Within LAK ΔSCF on r2SCAN geometries, a hydroxyl's O at interstitial H (charge -1; with two electrons trapped on metals) in InGaZnO<sub>4</sub> (amorphous) (remark: a learned potential made the glass; some sites may ionize in a larger cell; some sites aren't minima in HSE06; most sites include a lasting rearrangement of the glass; most sites are probably less stable than at charge +1) is found to have a scatter (1σ) of the core-level O 1s binding-energy shift (over 63 sites) of 0.47 eV.
The O atom (of those within 4 Å) whose 1s level changes most at an O vacancy (charge +2) in amorphous In-Ga-Zn oxide (In:Ga:Zn = 1:1:2) was studied in HSE06 ΔSCF on r2SCAN geometries (remark: not checked against measurements; a learned potential made the glass; some sites aren't minima in HSE06; most sites include a lasting rearrangement of the glass), where its scatter (1σ) of the core-level O 1s binding-energy shift (over 19 sites) equals 0.57 eV.
Within LAK ΔSCF on r2SCAN geometries, a hydroxyl's O at an O vacancy holding two H (charge +2) in amorphous InGaO_x (In/Ga = 1/1) (remark: a learned potential made the glass; some sites aren't minima in HSE06) is found to have a scatter (1σ) of the core-level O 1s binding-energy shift (over 4 sites) of 0.11 eV.
A hydroxyl's O at an O vacancy holding two H (charge +2) in amorphous In-Ga-Zn oxide (In:Ga:Zn = 2:1:2) was studied in LAK ΔSCF on r2SCAN geometries (remark: a learned potential made the glass; some sites aren't minima in HSE06), where its scatter (1σ) of the core-level O 1s binding-energy shift (over 4 sites) equals 0.31 eV.
Within r2SCAN ΔSCF, the O atom (of those within 4 Å) whose 1s level changes most at an O vacancy holding one H (charge -1; with two electrons trapped on metals) in Ga<sub>2</sub>O<sub>3</sub> (amorphous) (remark: not checked against measurements; a learned potential made the glass; some sites include a lasting rearrangement of the glass; most sites are probably less stable than at charge +1) is found to have a scatter (1σ) of the core-level O 1s binding-energy shift (over 12 sites) of 0.57 eV.
Within LAK ΔSCF on r2SCAN geometries, the O atom (of those within 4 Å) whose 1s level changes most at an O vacancy (charge +2) in amorphous In-Ga-Zn oxide (In:Ga:Zn = 5:1:3) (remark: not checked against measurements; a learned potential made the glass; some sites aren't minima in HSE06; some sites include a lasting rearrangement of the glass) is found to have a scatter (1σ) of the core-level O 1s binding-energy shift (over 16 sites) of 0.34 eV.
Within HSE06 ΔSCF on r2SCAN geometries, a hydroxyl's O at interstitial H (charge +1) in amorphous InGaO_x (In/Ga = 1/5) (remark: a learned potential made the glass; some sites include a lasting rearrangement of the glass) is found to have a scatter (1σ) of the core-level O 1s binding-energy shift (over 8 sites) of 0.23 eV.
Within r2SCAN ΔSCF, the O atom (of those within 4 Å) whose 1s level changes most at an O vacancy holding one H (charge +1) in amorphous In-Ga-Zn oxide (In:Ga:Zn = 2:3:1) (remark: not checked against measurements; a learned potential made the glass; some sites include a lasting rearrangement of the glass) is found to have a scatter (1σ) of the core-level O 1s binding-energy shift (over 6 sites) of 0.34 eV.
Within LAK ΔSCF on r2SCAN geometries, the O atom (of those within 4 Å) whose 1s level changes most at an O vacancy holding one H (charge -1; with two electrons trapped on metals) in amorphous GaZnO_x (Ga/Zn = 1/5) (remark: not checked against measurements; a learned potential made the glass; some sites may ionize in a larger cell; most sites are probably less stable than at charge +1) is found to have a scatter (1σ) of the core-level O 1s binding-energy shift (over 6 sites) of 0.40 eV.
Within r2SCAN ΔSCF, a hydroxyl's O at interstitial H (charge +1) in amorphous InZnO_x (In/Zn = 1/1) (remark: a learned potential made the glass; some sites aren't minima in HSE06; most sites include a lasting rearrangement of the glass) is found to have a scatter (1σ) of the core-level O 1s binding-energy shift (over 15 sites) of 0.48 eV.
Within LAK ΔSCF on r2SCAN geometries, the O atom (of those within 4 Å) whose 1s level changes most at an O vacancy (charge +2) in amorphous In-Zn oxide (In:Zn = 1:5) (remark: not checked against measurements; a learned potential made the glass; some sites include a lasting rearrangement of the glass) is found to have a scatter (1σ) of the core-level O 1s binding-energy shift (over 8 sites) of 0.53 eV.
Within HSE06 ΔSCF on r2SCAN geometries, the O atom (of those within 4 Å) whose 1s level changes most at interstitial H (charge -1) in amorphous mixed oxide of indium, gallium and zinc in the atomic proportions 2:2:1 (remark: not checked against measurements; a learned potential made the glass; some sites aren't minima in HSE06; some sites include a lasting rearrangement of the glass; most sites probably have a lower form) is found to have a scatter (1σ) of the core-level O 1s binding-energy shift (over 32 sites) of 0.46 eV.
The O atom (of those within 4 Å) whose 1s level changes most at an O vacancy holding one H (charge -1; with two electrons trapped on metals) in amorphous In-Ga-Zn oxide (In:Ga:Zn = 3:1:1) was studied in LAK ΔSCF on r2SCAN geometries (remark: not checked against measurements; a learned potential made the glass; most sites may ionize in a larger cell; some sites include a lasting rearrangement of the glass; most sites are probably less stable than at charge +1), where its scatter (1σ) of the core-level O 1s binding-energy shift (over 9 sites) equals 0.53 eV.
Within HSE06 ΔSCF on r2SCAN geometries, a hydroxyl's O at interstitial H (charge +1) in amorphous mixed oxide of indium, gallium and zinc in the atomic proportions 1:1:4 (remark: a learned potential made the glass; some sites include a lasting rearrangement of the glass) is found to have a scatter (1σ) of the core-level O 1s binding-energy shift (over 15 sites) of 0.50 eV.
The O atom (of those within 4 Å) whose 1s level changes most at an O vacancy holding one H (charge -1; with two electrons trapped on metals) in amorphous InZnO_x (In/Zn = 2/1) was studied in HSE06 ΔSCF on r2SCAN geometries (remark: not checked against measurements; a learned potential made the glass; most sites may ionize in a larger cell; some sites aren't minima in HSE06; most sites include a lasting rearrangement of the glass; most sites are probably less stable than at charge +1), where its scatter (1σ) of the core-level O 1s binding-energy shift (over 4 sites) equals 0.39 eV.
The O atom (of those within 4 Å) whose 1s level changes most at an O vacancy (charge +2) in amorphous mixed oxide of indium, gallium and zinc in the atomic proportions 2:1:3 was studied in r2SCAN ΔSCF (remark: not checked against measurements; a learned potential made the glass; some sites include a lasting rearrangement of the glass), where its scatter (1σ) of the core-level O 1s binding-energy shift (over 8 sites) equals 0.47 eV.